Computed values

## Ca2FeH6Pd [No. 225], temperature: 600, doping: 21
scattering in proportion to the density of states in r²SCAN with spin-orbit coupling results
n-type Seebeck coefficient S (n = 10²¹ cm⁻³, T = 600 K, τ⁻¹ ∝ DOS): -86 μV K⁻¹
Seebeck coefficient at 600 K and a hole concentration of 10²¹ cm⁻³ with a scattering rate proportional to the density of states: 176 μV K⁻¹

## AlC3LiSi2 [No. 36]
r2SCAN results
D_calc: 3.00 g/cm³
E_compound − E_competing phases: 123 meV atom⁻¹
cohesive energy per atom: 5.48 eV/atom

## YNb3O6 [Cm]
r2SCAN results
average volume per atom: 13.2 Å³ per atom

## AlNO2Zr [No. 194]
HSE06 results
computed VBM–CBM gap: 2.80 eV

## MoTcW2 [No. 225]
PBEsol results
E_f: 0.03 eV/atom

## BaMgN4SrW [No. 11]
r2SCAN results
total magnetic moment per atom: 0.00 μB/atom

## Sr3LaBi3 [P213]
HSE06 results
computed smallest valence-to-conduction band separation at the same k-point: 1.11 eV

## O2Ta [No. 12]
r²SCAN+rVV10 results
transport spin polarisation Pt (negative for minority spin): 0.00 %
√⟨v_F²⟩: 4.35 10⁵ m/s
ωp,min over all directions: 1.41 eV
ρ0λ: 40.0 10⁻¹⁶ Ω m²
ρλ along the best axis: 23.5 10⁻¹⁶ Ω m²
ρ0λ along the worst transport axis: 82.6 10⁻¹⁶ Ω m²

## Al5La3O12 garnet
r2SCAN results
rigidity modulus: 95 GPa
elastic modulus: 240 GPa

## BaNbO3 [No. 194]
r2SCAN results
phonon-limited resistivity at 300 K along the most conductive direction (r2SCAN, with any spin-orbit correction): 42.54 μΩ-cm

## OsRuSnZr [No. 216]
HSE06 results
computed smallest valence-to-conduction band separation at the same k-point: 0.87 eV

## Co2MoTe6 [P-31m]
r2SCAN results
largest atomic magnetic moment: 0.73 μ_B
μ0M: 0.00 T
magnitude of the spin polarisation P at the Fermi energy: 80 %

## ordered Na4Sr0.5Ca0.5Fe3P4O16 [No. 2]
r²SCAN+U results
rigidity modulus: 40 GPa
elastic modulus: 103 GPa

## AgAs2AuTe2 [No. 5]
r²SCAN's bands fitted to HSE06's (with spin-orbit coupling) results
band gap used in the calculation (HSE06 with spin-orbit coupling): 0.80 eV

## Al15Ca4Ho [No. 166], wavelength: 532, thickness: 10
PBEsol results
CIELAB b*: 2
metric chroma (C*): 3
solar-weighted absorptance of a planar surface: 29 %
daylight transmittance at a film thickness of 10 nm: 11 %
bandwidth of hyperbolic dispersion: 0.00 eV
reflectivity difference ΔR between polarisations at λ = 532 nm: 1 points

## Cs2InBi [I41cd]
r²SCAN+rVV10 results
bulk modulus B0: 12 GPa